Computed values

hybrid DFT (HSE06) gives a sheet of In8Te5SeS2 (remark: doubtful) an ionization energy of 6.12 eV. optB88-vdW gives the (101) surface of Li2O (P42/mnm) (10.0 Å film) an ionization energy of 4.04 eV. DFT-LDA gives the (110) monoclinic FLaO4Te surface (C2/m, no. 12) (11.8 Å thick film) an ionization energy of 8.93 eV. optB88-vdW predicts that the (110) cubic Cl6PdTl2 surface (Fm-3m, no. 225) (13.7 Å thick film) has an ionization energy of 7.38 eV. r2SCAN+rVV10+SOC predicts that the (110) tetragonal GeSiSn2 surface (I-42d, no. 122) (H-capped slab of thickness 6.4 Å) has an ionization energy of 4.75 eV. DFT (PBEsol) predicts that the (100) surface of Sr2TeH2 (I4/mmm) (8.2 Å film) has an ionization energy of 2.41 eV. r2SCAN+rVV10 predicts that the (100) tetragonal CrKLiO4 surface (I-4, no. 82) (8.3 Å thick film) has an ionization energy of 7.07 eV. DFT (PBEsol) gives a sulfur-on-tellurium substitution (STe) (next to 3 Sb) in a sheet of SbScSe2Te (1 out of 6) (remark: doubtful) an ionization energy of 4.86 eV. DFT (r2SCAN) predicts that the (100) tetragonal AlFeLa2O6 surface (I4/m, no. 87) (10.8 Å thick film) (remark: not the ground state) has an ionization energy of 5.36 eV. DFT-LDA gives the (010) orthorhombic BaS3Sn surface (Pnma, no. 62) (3.9 Å thick film) an ionization energy of 6.24 eV. HISS predicts that the (100) monoclinic Cr2F8MnZn surface (C2/m, no. 12) (10.2 Å thick film) (remark: not the ground state) has an ionization energy of 4.45 eV. HSE03 gives neutral gallium on the tellurium site (GaTe) in a sheet of GaHgITe (36 atoms/cell) (remark: doubtful) an ionization energy of 5.04 eV. HISS predicts that the (010) orthorhombic Au2Se4SiSr surface (I222, no. 23) (19.3 Å thick film) has an ionization energy of 6.06 eV. DFT (PBEsol) gives the (010) surface of Rb2TiBr4I2 (C2/m) (3.7 Å film) an ionization energy of 6.06 eV. r2SCAN+D3(BJ) gives a nanosheet of rhombohedral BiSbTe3 (R3m, no. 160) (1 ML) (remark: doubtful) an ionization energy of 5.25 eV. r2SCAN+D3(BJ)-ATM gives the (010) orthorhombic GeO4Si surface (Cmmm, no. 65) (15.3 Å thick film) an ionization energy of 8.01 eV.